formula	symmetry	case	theory	surface energy per unit area [J m⁻²]
NaCu(SO4)F	C2/c, monoclinic	(100) slab, O-terminated, with O and NaCuSF beneath	r²SCAN	0.19
K2NdP2S7	P21/c, monoclinic	(001) slab, S-terminated, with S and K beneath	r2SCAN+rVV10	0.51
Nb5Se4	I4/m, tetragonal	(100) slab, Se-terminated, with Nb beneath	r²SCAN	0.65
AlWO4	Cmmm, orthorhombic	(111) slab, terminated by 2 O, with AlW beneath	r2SCAN+U	1.46
B-type terbium pyrosilicate	-	(01-1) slab, terminated by 3 O, with O beneath	r²SCAN	1.11
Heusler Co2TiAl	Fm-3m	(111) surface, ending in half a plane of Ti over Co	r²SCAN	3.01
La4Pd10In21	C2/m, monoclinic	(001) slab, terminated by half a layer of In, with In beneath	r²SCAN	1.01
Ba2CaF6	Immm, orthorhombic	(001) slab, terminated by half a layer of CaF2, with 2 F beneath	r²SCAN	0.54
Sr5Ge2P6	Pbam, orthorhombic	(110) slab, Sr-terminated, with P, Sr and GeP beneath	r2SCAN+rVV10	0.92
LaGaN	R-3m, rhombohedral	(01-12) slab, La-terminated, with Ga beneath	r²SCAN	1.03
SrMg5P4	P-3m1	(0001) surface, ending in half a plane of Mg over P	r²SCAN	0.62
zirconium ruthenium phosphide	Pnma, orthorhombic	(210) slab, P-terminated, with Zr beneath	r²SCAN	1.91